{"formula": "GaEt3 adsorbed on amorphous HfO2 with 6.7 F per nm²", "case": "adsorbed as the whole molecule, 0.84 per square nanometre", "xc": "r2SCAN+rVV10", "remark": "one small patch, and a learned potential made the glass; the surface is metastable, as it has a lower form", "shortest bond from adsorbate C to surface Hf [Å]": 2.79, "shortest bond from adsorbate Ga to surface O [Å]": 2.12, "largest change in Ga-C bond length on adsorption [Å]": 0.081}
{"formula": "MeCpH adsorbed on Hf/N-terminated HfN(100)", "case": "MeCpH: 1-methylcyclopentadiene", "xc": "rev-vdW-DF2", "shortest bond from adsorbate C to surface Hf [Å]": 2.40, "shortest bond from adsorbate H to surface Hf [Å]": 2.23, "longest C-C bond length within the adsorbate [Å]": 1.57}